Computed values

the gas-phase reaction Bi(iBu)3 → Bi(iBu)2 + iBu; PBE0-D3(BJ); Bi-L bond length in the reactant (L = leaving ligand, bound through C): 2.274 Å; overall Wiberg-Mayer bond order between the leaving ligand and the rest of the complex: 0.92; relaxed force constant (1/compliance constant) of the scissile bond: 168 N/m; net Bader charge on the leaving group in the reactant: -0.29 e; electronic dissociation energy to unrelaxed fragments: 249 kJ mol⁻¹
gas-phase reaction BiH2(iPr) → BiH2 + iPr; PBE0-D3(BJ); Bi-L bond length in the reactant (L = leaving ligand, bound through C): 2.280 Å; overall Wiberg-Mayer bond order between the leaving ligand and the rest of the complex: 0.92; relaxed force constant (1/compliance constant) of the scissile bond: 162 N/m; net Bader charge on the leaving group in the reactant: -0.24 e; electronic dissociation energy to unrelaxed fragments: 220 kJ mol⁻¹
gas-phase reaction Bi(tBu)3 → Bi(tBu)2 + tBu; PBE0-D3(BJ); Bi-L bond length in the reactant (L = leaving ligand, bound through C): 2.320 Å; overall Wiberg-Mayer bond order between the leaving ligand and the rest of the complex: 0.85; relaxed force constant (1/compliance constant) of the scissile bond: 142 N/m; net Bader charge on the leaving group in the reactant: -0.28 e; electronic dissociation energy to unrelaxed fragments: 216 kJ mol⁻¹
the gas-phase reaction Bi(CF3)3 → Bi(CF3)2 + CF3; PBE0-D3(BJ); Bi-L bond length in the reactant (L = leaving ligand, bound through C): 2.316 Å; overall Wiberg-Mayer bond order between the leaving ligand and the rest of the complex: 0.83; relaxed force constant (1/compliance constant) of the scissile bond: 164 N/m; net Bader charge on the leaving group in the reactant: -0.36 e; electronic dissociation energy to unrelaxed fragments: 215 kJ mol⁻¹